| crystal | case | functional | remark | result |
|---|---|---|---|---|
| vacant O site near the boundary between HfO₂ and GaAs(110) | 0.8 Å into the amorphous HfO2 from interface 1, the upper (110) face of GaAs against HfO2, at a site bonded to 1 Ga + 2 Hf | HISS | one site in one model; a metastable level in HSE06; not converged with the cell's size; the same calculation in HSE06 missed its lab check | transition level above valence band of GaAs (-1/-2) 1.24 eV |
| Ga dangling bond (backed by two As and one O) with Si in place of the Ga near the interface of Al2O3 on Ga-terminated GaAs(001) | in GaAs, 0.5 Å from the lower cation-terminated GaAs(001)/Al₂O₃ interface (no. 2) | r²SCAN | one site in one model; the same calculation in HSE06 missed its lab check | transition level above valence band of GaAs (+1/0) 0.11 eV |